Simulation summary

crystal; symmetry; case; theory; remark; result
ordered Ga0.75Al0.25BN2; P3m1, No. 156; Si_B (site 2 of 4), 8.33% Si doping; PBEsol; doubtful: the moment doesn't fit the electron count, so bands are partly filled on this k-mesh; "net spin moment of the cell 0.751 μB; largest spin moment on one atom 0.032 μB"
post-perovskite MgGeO3; Cmcm; Au substituting for Ge, 1 in 6; vdW-DF-cx; doubtful: the moment doesn't fit the electron count, so bands are partly filled on this k-mesh; "net spin moment of the cell 0.875 μB; largest spin moment on one atom 0.337 μB"
Sc3GaAl4N8; Cm; Ti substituting for Sc (site 1 of 3), 1 in 6; vdW-DF-cx; -; "net spin moment of the cell 0.996 μB; largest spin moment on one atom 0.640 μB"
chalcopyrite AgInTe2; -; Hf_Ag, site fraction 1/10; PBEsol; doubtful: the moment doesn't fit the electron count, so bands are partly filled on this k-mesh; "net spin moment of the cell 1.759 μB; largest spin moment on one atom 0.578 μB"
ordered Hf0.8Ti0.2S2; P-3m1, No. 164; Sb_Ti, site fraction 1/4; DD-RSH-CAM; doubtful; "net spin moment of the cell 0.500 μB; largest spin moment on one atom 0.073 μB"
SrPdBi2O6; R3, No. 146; Si_Bi (site 2 of 2), site fraction 1/8; LDA; doubtful: the moment doesn't fit the electron count, so bands are partly filled on this k-mesh; "net spin moment of the cell 0.863 μB; largest spin moment on one atom 0.129 μB"
Li2MnI5; Cm, No. 8; V_Li^{×}, 32-site supercell; r2SCAN; doubtful: the moment doesn't fit the electron count, so bands are partly filled on this k-mesh; "net spin moment of the cell 15.25 μB; largest spin moment on one atom 4.083 μB"
RbAg3Te2; P-3m1, No. 164; V_Ag^{×}, 36-site supercell; PBEsol; -; "net spin moment of the cell 1 μB; largest spin moment on one atom 0.244 μB"
KLaFe2O6; P4/mmm, No. 123; V_La^{×}, 40-site supercell; HISS; doubtful; net spin moment of the cell 29 μB
Ga4P2AsSb; P2221; Sn substituting for As, 1 in 4; r2SCAN+D3(BJ); doubtful; "net spin moment of the cell 0.224 μB; largest spin moment on one atom 0.037 μB"
CaAlAsO; P63mc, No. 186; Al_i^{×}, 32-site supercell; r2SCAN; doubtful: the moment doesn't fit the electron count, so bands are partly filled on this k-mesh; "net spin moment of the cell 0.550 μB; largest spin moment on one atom 0.019 μB"
ordered In0.375Al0.625P0.75As0.25; Pm, No. 6; Hg_In (site 2 of 3), site fraction 1/6; HSE06; doubtful; "net spin moment of the cell 0.000 μB; largest spin moment on one atom 0.000 μB"